[TaOCl(OH)₃(H₂O)]⁻(aq), distorted coordination octahedron, total spin 0 by B3LYP-D4/C-PCM with no outer waters -> r(Ta–Cl) 2.754 angstrom, tantalum–oxo bond distance 1.773 angstrom, shortest Ta–OH bond length 1.964 angstrom, longest Ta–OH bond length 1.990 angstrom, Ta–O(H2O) bond length 2.288 angstrom